Calculated properties

Formula & System & Functional & Remark & Minimum Si–Ni bond length [Å] & Longest Si–Ni bond length [Å] & r(Si-Si) [Å] & Si–Cl bond length to the adsorbate [Å] \\
\hline
clean NiSi(010) (Pnma setting, b the shortest axis) & surface Si atom (bonded to 4 Ni and Si, and to Cl of the adsorbate; 0.1 Å above the adsorbate-free surface's top heavy atom; one of 3 alike) beside reacted InCl3 (split into In (on Ni) and 3 × Cl (on Si)), surface coverage 0.89 nm⁻² & r2SCAN+rVV10 & the thin slab distorts; the surface is metastable, as it has a lower form; other products may be lower & 2.25 & 2.43 & 2.46 & 2.12 \\